Computed values

[r2SCAN+U] VMgO3 in Cmcm: phonon mean free path at 50% cumulative lattice thermal conductivity at 600 K (BTE, r2SCAN+U) = 18.7 nm, 4-phonon to total scattering rate ratio τ_4ph⁻¹/τ_tot⁻¹ for heat-carrying modes (phonon BTE, r2SCAN+U, 600 K) = 31.8 %
[r2SCAN+U] VP2O7 in C2/c: phonon mean free path at 50% cumulative lattice thermal conductivity at 600 K (BTE, r2SCAN+U) = 13.6 nm, 4-phonon to total scattering rate ratio τ_4ph⁻¹/τ_tot⁻¹ for heat-carrying modes (phonon BTE, r2SCAN+U, 600 K) = 17.2 %